At the r2SCAN+rVV10//rev-vdW-DF2 level, O* on Co(0001) (remark: the same calculation in rev-vdW-DF2 missed its lab check) shows a formation energy (against H2O(g) and H2(g)) of -0.35 eV.
At the harmonic transition-state theory on RPBE//rev-vdW-DF2 level, CHOH* → HCO* + H* on Ni(111) shows a log10 of the forward rate constant in s⁻¹ (200 °C) of 6.7, a log10 of the forward rate constant in s⁻¹ (300 °C) of 7.9, a log10 of the forward rate constant in s⁻¹ (400 °C) of 8.7 and a log10 of the backward rate constant in s⁻¹ (300 °C, per site at unit coverages) of 3.9.
At the HISS level, a substitutional Cd impurity at the Si site (CdSi) in α-quartz SiO2 (net spin 1 μB at charge +1 and 0 μB at charge 0) (remark: it has rearranged away from the named sites; the same atoms are lower as another defect; from an extrapolated curve; such barriers missed their lab check, and real ones can be far lower) shows a classical capture barrier from the configuration-coordinate curves (hole capture at charge 0) of 0.06 eV.
According to HSE06, the complex formed by a N interstitial and substitutional Sn (N_i–Sn_Si) in diamond cubic Si (in its lowest form at each charge) has a relaxation volume (charge +1, Fermi level at the valence band top) of 17.1 Å³, a relaxation volume (charge +1, Fermi level at the conduction band bottom) of 14.3 Å³, a slope of the formation energy with tensile biaxial strain in the (001) plane (charge +1, Fermi level at the valence band top, minimum over orientations) of -217 meV/%, a slope of the formation energy with tensile biaxial strain in the (001) plane (charge +1, Fermi level at the valence band top, maximum over orientations) of 38 meV/%, a slope of the formation energy with tensile strain under uniaxial stress along [110] (charge +1, Fermi level at the valence band top, minimum over orientations) of -132 meV/% and a slope of the formation energy with tensile strain under uniaxial stress along [110] (charge +1, Fermi level at the valence band top, maximum over orientations) of 99 meV/%.